At the PBEsol ΔSCF on r²SCAN+rVV10 geometries level, a surface Ga atom (bonded to 4 O, and to Cl of the adsorbate; 1.8 Å below the adsorbate-free surface's top heavy atom) beside intact adsorbed SiHCl3 on clean a-InGaZnO₄ slab (coverage 0.86 per nm²) (remark: its lab check passed, but had no case like this; one small patch, and a learned potential made the glass; partly dissociated, with a bond stretched by over 18%; at best metastable, as a reacted form is lower) shows a Ga 2p3/2 binding energy shift relative to the substrate peak of 0.11 eV.
At the PBE0-D3(BJ)//ωB97X-D3(BJ) level, the gas-phase ion-pair formation e⁻ + InMe(nBu) → In(nBu)⁺ + CH3⁻ + e⁻ (remark: not checked against measurements) shows an Eth (thermochemical, 0 K) of 7.96 eV.
At the r²SCAN+rVV10 level, trisilylamine adsorbed on bare NiSi(010), in the setting Pnma, whose b is the shortest axis (coverage 0.89 per nm², intact) (remark: partly dissociated, with a bond stretched by over 18%; the thin slab distorts; the surface is metastable, as it has a lower form; at best metastable, as a reacted form is lower in r2SCAN+rVV10) shows a distortion energy of the surface on adsorption of 0.86 eV, an adsorbate preparation energy of 3.55 eV, an interaction term of the adsorption energy, with adsorbate and surface in their deformed geometries of -6.42 eV and an Ec^nl contribution to E_ads of -0.64 eV.
According to DFT-LDA, 6.25 cat% Al-doped polar orthorhombic HfO₂ (Pca21) with charge-compensating vacancies on 1.56% of the oxygen sites and dopants sequentially filling neighboring cation layers perpendicular to the c axis (stress-free, Hf30Al2O63 cell, single domain, axis 1 the long one and 3 along the polarization as counted from fluorite) (remark: not checked against measurements) has an e33 piezoelectric coefficient of -1.36 C m⁻², an e31 piezoelectric coefficient of -1.45 C m⁻², an e32 piezoelectric coefficient of -1.30 C m⁻², an e15 piezoelectric coefficient of -0.17 C m⁻² and an e24 piezoelectric coefficient of 0.71 C m⁻².
According to r²SCAN+rVV10, a short-circuited W(110)/Hf₀.₅Zr₀.₅O₂(001)/W(110) capacitor with a polar Pca2_1 film (8 cation planes thick, ordered alloy, bcc W strained to fit the film, abrupt single-domain model, polarization counted from cubic fluorite, with Al in place of all the outermost cations and 1/2 O removed for each outermost cation at its top interface, polarized away from the top interface) (remark: not checked against measurements) has a Pz(film center)/Pz(bulk) of 93 %.
According to B2GP-PLYP-D3(BJ)//ωB97X-D3(BJ), the gas-phase dissociative ionization e⁻ + InMe(NMe2)2 → In(NMe2)2 + CH3⁺ + 2 e⁻ (remark: not checked against measurements) has an Eth (thermochemical, 0 K) of 12.36 eV.
At the HSE06 on r²SCAN+rVV10 geometries level, rock salt AlN with Zn on 8.33% of the cation sites and O on 8.33% of the anion sites (stress-free, one quasi-random Al44Zn4N44O4 cell) (remark: not checked against measurements) shows a valence band edge relative to the wurtzite VBM, with levels aligned at the anions of 0.68 eV and a ΔCBM vs. wurtzite, anion alignment of 1.49 eV.
According to r2SCAN meta-GGA, a recoil event initiated on the silicon sublattice of SiC [P6₃mc, no. 186] (4H polytype, on one of the polytype's inequivalent sites, bonded to 4 C, 192-atom cell at 0 K, kicked along [0.71 0.07 -0.78 1], 22° from pointing at a bonded neighbour, on a line that passes 0.7 Å from the C atom 1.8 Å ahead, one trajectory after a recoil of 67.5 eV) (remark: not checked against measurements) has a trajectory maximum of E_pot − E_pot(perfect crystal) of 51.54 eV.